Calculated properties

With DFT-PBEsol, we obtain for Mg4SeTe3 (Pmn2_1) a maximum zone-centre phonon frequency ω_max of the modelled cell of 285.5 1/cm.
Calculations on TaNiPtZn (F222) with SevenNet-l3i5 (machine-learned potential) (remark: doubtful: it relaxed to a cell whose proportions differ from the given one's by over 8%) yield a maximum zone-centre phonon frequency ω_max of the modelled cell of 213.5 1/cm.
With DFT-r2SCAN, we obtain for Pb3SnSe2S2 (C2/m) a maximum zone-centre phonon frequency ω_max of the modelled cell of 196.4 1/cm and a mixing energy relative to Pb3SnS4 and Pb3SnSe4 in the C2/m structure of 7.180 meV/atom.
Calculations on Hg3Sb2Cl2 (P-1) with DFT (LDA) yield a maximum zone-centre phonon frequency ω_max of the modelled cell of 271.5 1/cm.
Calculations on BeZnTe2 (P-4m2) with DFT-PBEsol yield a maximum zone-centre phonon frequency ω_max of the modelled cell of 469.8 1/cm and a mixing energy relative to ZnTe and BeTe in the F-43m structure of 18.85 meV/atom.
With DFT-r2SCAN, we obtain for PbS (F-43m) a maximum zone-centre phonon frequency ω_max of the modelled cell of 225.5 1/cm.
With MACE-MPA-0 (machine-learned potential), we obtain for kagome-staircase Ni3V2O8 a maximum zone-centre phonon frequency ω_max of the modelled cell of 852.0 1/cm.
Calculations on SrCd2As2O8 (R-3) with r2SCAN+D3(BJ) yield a maximum zone-centre phonon frequency ω_max of the modelled cell of 878.0 1/cm.
With DFT-HSE06, we obtain for La5ScO9 (Cm) a maximum zone-centre phonon frequency ω_max of the modelled cell of 618.3 1/cm.
Calculations on Tl2PbI2Cl2 (Cm) with DFT-HSE06 yield a maximum zone-centre phonon frequency ω_max of the modelled cell of 155.9 1/cm and a mixing energy relative to Tl2PbI4 and Tl2PbCl4 in the C2/m structure of 13.15 meV/atom.
Calculations on Mg2SiTe4 (I-42m) with r2SCAN+D4 yield a maximum zone-centre phonon frequency ω_max of the modelled cell of 367.6 1/cm.
Calculations on CdHg3S3Te (R3m) with DFT-r2SCAN yield a maximum zone-centre phonon frequency ω_max of the modelled cell of 255.4 1/cm.
Calculations on AlGaTeSe2 (Cm) with HSE06+D3(BJ) yield a maximum zone-centre phonon frequency ω_max of the modelled cell of 360.4 1/cm.
Calculations on Li2MnSnSe4 (I-4) ((001) biaxial strain, ε = -1.5%) with SevenNet-l3i5 (machine-learned potential) yield a maximum zone-centre phonon frequency ω_max of the modelled cell of 321.7 1/cm, an E_strain of 1.191 meV/atom and an average in-plane normal stress (+ tensile, − compressive) of -0.490 GPa.
Calculations on MnO (R3m) with rigid-ion Morse (force field) (remark: doubtful: it relaxed to a cell whose proportions differ from the given one's by over 8%) yield a maximum zone-centre phonon frequency ω_max of the modelled cell of 547.5 1/cm.
With PET-MAD-S 1.6 (machine-learned potential), we obtain for Sr2Ir2AlSi (P4mm) a maximum zone-centre phonon frequency ω_max of the modelled cell of 379.5 1/cm.
With PET-OMat-S (machine-learned potential), we obtain for LaTlSTe (R3m) a maximum zone-centre phonon frequency ω_max of the modelled cell of 210.1 1/cm.
With DFT-PBEsol, we obtain for LiSrCuCl5F (P1) a maximum zone-centre phonon frequency ω_max of the modelled cell of 404.6 1/cm, a maximum local spin moment of 0.770 μ_B and a mixing energy relative to LiSrCuF6 and LiSrCuCl6 in the P312 structure of -10.78 meV/atom.
With DFT-r2SCAN, we obtain for Ba2CrNbS4O2 (I4/mmm) (remark: not the ground state) a maximum zone-centre phonon frequency ω_max of the modelled cell of 687.4 1/cm and a maximum local spin moment of 2.570 μ_B.
With HSE06+D3(BJ), we obtain for InGaTe2I2 (P1) a maximum zone-centre phonon frequency ω_max of the modelled cell of 247.9 1/cm and a mixing energy relative to InTeI and GaTeI in the C2/m structure of 9.634 meV/atom.
With PET-OMAD-S (machine-learned potential), we obtain for TiTaGe (P4/nmm) a maximum zone-centre phonon frequency ω_max of the modelled cell of 262.1 1/cm.
Calculations on SnAs (C2/m) with MACE-MPA-0+D3(BJ) (machine-learned potential) yield a maximum zone-centre phonon frequency ω_max of the modelled cell of 211.7 1/cm.
Calculations on BaSr3Cd2Sb4 (Cm) with DFT-HSE06 yield a maximum zone-centre phonon frequency ω_max of the modelled cell of 146.3 1/cm and a mixing energy relative to Ba2CdSb2 and Sr2CdSb2 in the Cmc21 structure of 15.20 meV/atom.
With DFT-r2SCAN, we obtain for HfO2 (Pa-3) (at the lattice parameters of PtO2) a maximum zone-centre phonon frequency ω_max of the modelled cell of 839.8 1/cm.